Simulation summary

HSE06@PBE run on KBiS2 [R-3m], (11-20) surface, 10.2 Å film finished: IP = 4.79 eV
PBE run on Ge-I, (110) face, 18.3 Å film, hydrogen-capped finished: IP = 4.28 eV
PBEsol run on monoclinic AlNbO4, (100) face, 11.6 Å film finished: IP = 7.73 eV
PBE run on GaAlAsSb [P3m1, no. 156], (11-20) face, 6.2 Å film finished: IP = 5.04 eV